First-principles data

When triclinic Sr2Sc2Si2PN5 in No. 1 is calculated with r2SCAN+SOC (remark: doubtful), the hole effective mass (harmonic mean over directions) is 1.494 m_e.
When tetragonal KLi2PS4 in No. 121 is calculated with r2SCAN+D4, the hole effective mass (harmonic mean over directions) is 1.221 m_e.
We ran PBEsol on rhombohedral ordered IrBiSe0.75S0.25 in No. 146 and found that its atomic volume is 20 Å³ per atom.
We ran PET-OMat-S (machine-learned potential) on tetragonal SiS2 in I-42d (+0.8% biaxial strain in the (001) plane) and found that its strain energy is 0.196 meV atom⁻¹ and its mean biaxial stress (tension positive) is 0.169 GPa.